First-principles data

strontium erbium neptunium oxide (SrErNpO6) (P-31c) / r²SCAN (remark: 4f levels left out) / energy above hull: 96 meV/atom / density: 6.77 g/cm³
yttrium nickel copper germanide (Y2Ni3CuGe4) (P-4m2) / r²SCAN / volume: 15.9 Å³ per atom
magnesium cobalt manganese oxide (MgCo2Mn2O8) (Imm2) / r²SCAN+U / bulk modulus: 160 GPa
C9H16B9CoP2 (P-1) / r²SCAN+rVV10 / formation energy: -0.06 eV per atom
Ti-V-W compound TiV2W2 (P2_1/m) / r²SCAN / volume: 15.0 Å³ per atom
Mg-Au-Ga compound Mg2Au2Ga3 (C2/m) / r²SCAN / interband ε2 (0.5 eV): 71 / interband ε2 (0.75 eV): 55 / interband ε2 (1 eV): 44 / interband ε2 (1.25 eV): 38 / interband ε2 (1.5 eV): 30 / interband ε2 (2 eV): 26
As2BrO10Y5 (C2/m) / r²SCAN / volume: 14.6 Å³ per atom
Na-Eu-Tl compound NaEuTl2 (Fm-3m) / r²SCAN / permittivity at 633 nm (ε1): -14 / permittivity at 633 nm (ε2): 11
LaPdPtIn2 (P4/nmm) / r²SCAN / reflectance (450 nm): 39 % / reflectance (550 nm): 54 % / reflectance (633 nm): 57 % / reflectance (650 nm): 57 %
Sc-Ir-Ga compound ScIrGa2 (Cmcm) / r²SCAN / bulk modulus: 130 GPa
Hf-Au-Zn compound HfAu8Zn2 (C2/m) / r²SCAN / resistivity times mean free path along worst axis: 23.4 ×10⁻¹⁶ Ω m²
Ta-V-Ru compound TaVRu (I4mm) / r²SCAN / largest spin moment within a sphere: 0.45 μB
Na2Po6U3 (C2/m) / r²SCAN+rVV10 / plasma frequency: 1.94 eV / rms Fermi velocity: 3.45 ×10⁵ m/s / resistivity times mean free path: 47.4 ×10⁻¹⁶ Ω m² / lowest plasma frequency: 0.36 eV / highest plasma frequency: 2.37 eV / resistivity times mean free path along best axis: 31.9 ×10⁻¹⁶ Ω m²
strontium copper hafnium sulfide (Sr2Cu2HfS5) (C2/m) / r²SCAN / quadrupole coupling size (Cu): 11.3 MHz / highest NQR line (Cu): 5.74 MHz / field gradient Vzz (Hf): -19.1 ×10²¹ V/m² / field gradient's asymmetry (Hf): 0.41 / quadrupole coupling size (Hf): 1558 MHz / highest NQR line (Hf): 328 MHz
Ba3Ac2UAs6 (C2/m) / r²SCAN+rVV10 shifted to the HSE06 gap / calculated onset above band gap: 0.09 eV / onset of direct absorption at 10 per μm: 1.51 eV / direct absorption at 589 nm: 39 per μm / efficiency of an ideal solar cell 0.5 μm thick by direct absorption: 29.2 %
Ag-Au-Zn compound AgAuZn4 (F-43m) / r²SCAN / states at the Fermi level per eV per atom of its element (Ag 4d): 0.026 / states at the Fermi level per eV per atom of its element (Au 5d): 0.047 / states at the Fermi level per eV per atom of its element (Zn 3d): 0.004
ThSn2F8 (C2/m) / r²SCAN+rVV10 / volume: 14.7 Å³ per atom
cesium neptunium zirconium selenide (Cs2Np2ZrSe6) (C2/m) / r²SCAN+rVV10 / mean electron effective mass: 0.44 electron masses
ClO4SSc (P4/nmm) / r²SCAN / nearest neighbours (S–O): 1.47 Å / nearest neighbours (Sc–O): 2.07 Å / nearest neighbours (Sc–Cl): 2.45 Å
scandium ruthenium aluminum germanide (Sc3Ru3AlGe2) (P-62m) / r²SCAN / bulk modulus: 156 GPa
P2Te (C2/m) / r²SCAN+rVV10 (remark: metallic, and in good metals electrons carry most of the heat) / bulk over shear modulus: 2.01 / longitudinal sound speed: 3.42 km/s / transverse sound speed: 1.87 km/s / mean sound speed: 2.08 km/s / Debye temperature: 215 K / minimum lattice thermal conductivity: 0.48 W/(m K)
Pd3BiSe (Imma) / r²SCAN / absorption of a small sphere in water (400 to 700 nm): 21 μm²/μm³ / absorption of a small sphere in water (700 to 1350 nm): 5.1 μm²/μm³
Ca4Fe3O24Si8Zn (P2) / HSE / calculated band gap: 3.50 eV
AgSb6Te10 (R-3m) / r²SCAN+rVV10 / volume: 31.6 Å³ per atom
Rb3SmDy2S6 (C2/m) / r²SCAN+rVV10 (remark: 4f levels left out) / energy above hull: 1 meV/atom / density: 4.69 g/cm³
Nb-Ru compound Nb2Ru (P-3m1) / r²SCAN / plasma frequency: 5.04 eV / rms Fermi velocity: 6.03 ×10⁵ m/s / resistivity times mean free path: 12.3 ×10⁻¹⁶ Ω m² / lowest plasma frequency: 4.81 eV / highest plasma frequency: 5.46 eV / resistivity times mean free path along best axis: 10.0 ×10⁻¹⁶ Ω m²
CuKNaO7P2 (P2_1/c) / HSE / sizes of the largest moments within atomic spheres (Cu): 0.78 μB
Cs2K2IrO4 (C2/m) / r²SCAN / mean Bader charge (Cs): 0.81 e / mean Bader charge (K): 0.83 e / mean Bader charge (Ir): 1.33 e / mean Bader charge (O): -1.15 e
C3FLuNa4O9 (Cc) / r²SCAN shifted to the HSE06 gap / refractive index at 589 nm (at 8° from c): 1.50 / refractive index at 589 nm (along b): 1.61 / refractive index at 589 nm (nearly perpendicular to the bc plane): 1.62
zirconium nitride (Zr4N) (Pm-3m) / r²SCAN / interband ε2 (3 eV): 17 / interband ε2 (5 eV): 7.9
Rb2AuI5 (I4mm) / r²SCAN+rVV10 / distance to the next valence band: 0.19 eV
lanthanum bismuth sulfide (La4Bi2S9) (Pnma) / r²SCAN+rVV10 / formation energy: -1.84 eV per atom